First-principles data

- amorphous InGaZnO4, H atom (neighbours Zn at 1.66 Å (which has 3 O), Zn at 1.73 Å (3 O); nearest O at 2.49 and 2.51 Å) at interstitial H (charge -1; as H on metal; nearest metals Zn at 1.7 Å, Zn at 1.7 Å, Ga at 2.2 Å, In at 2.8 Å and In at 3.0 Å): LAK on r2SCAN geometries (remark: such values missed their lab check, which had only other elements; a learned potential made the glass; usually not the lowest form at this charge) ²H NMR quadrupolar coupling parameter C_Q 0.055 MHz, EFG asymmetry parameter η 0.25